With HSE06 on r²SCAN geometries, we obtain for a Ga atom (neighbours O at 1.80, 1.81 and 1.88 Å; H at 1.61 Å; nearest metal Ga at 3.01 Å; 1.61 Å from the defect) at an O vacancy holding one H (charge +1; as H on metal; the missing O was bonded to 2 In and 1 Ga; nearest metals Ga at 1.8 Å, In at 2.0 Å, In at 2.4 Å, Zn at 3.2 Å and Zn at 3.3 Å) in InGaZnO<sub>4</sub> (amorphous, quench rate = 3 K/ps) (remark: such values missed their lab check; a learned potential made the glass) a ⁷¹Ga quadrupole coupling constant (C_Q) of -17.4 MHz and an EFG tensor asymmetry of 0.42.